Simulation summary

| Compound | Symmetry | System | Functional | Result |
|---|---|---|---|---|
| Cu9In2Ge | #123 | -1% biaxial strain in the (110) plane | DFT (r2SCAN) | D(E) averaged from about 0.4 eV below to about 0.4 eV above E_F 0.292 states/eV per atom; E(ε) − E(0) 1.964 meV/atom; average in-plane stress (tensile positive) -2.326 GPa |
| CrTa2NbN4 | R3m | - | PBEsol+DMFT | largest local d moment surviving at long times in the paramagnet 2.533 Bohr magnetons; max. d-shell μ_inst 2.849 Bohr magnetons |